Al on Ga's site with added F near the interface of amorphous SiO2 on amorphous InGaZnO4 (model 2), 2.3 Å into the amorphous InGaZnO4 from interface 1
functional: HSE06 hybrid DFT
remark: one site in one model; its depth differs with its charge; this method missed its lab check
isotropic hyperfine coupling constant A_iso of the 17O nucleus with the most spin density, charge state +2: -51.4 MHz

an O vacancy with added Cl near the interface of amorphous Al2O3 on amorphous InGaZnO4, 6.4 Å into the amorphous InGaZnO4 from interface 1
functional: HSE06 hybrid DFT
remark: one site in one model; this method missed its lab check
isotropic hyperfine coupling constant A_iso of the 17O nucleus with the most spin density, charge state +2: -67.7 MHz

interstitial O near the a-Al2O3/a-InGa3Zn2O8 interface, 0.9 Å into the amorphous InGa3Zn2O8 from interface 2, bonded to 1 Al + 1 Ga + 1 O at charge +2, bonded to 1 Ga + 1 In + 1 Zn at charge -2
functional: HSE06 hybrid DFT
remark: one site in one model; the defect moves or rebonds away from this site; its depth differs with its charge; this method missed its lab check
isotropic hyperfine coupling constant A_iso of the 17O nucleus with the most spin density, charge state -1: -54.9 MHz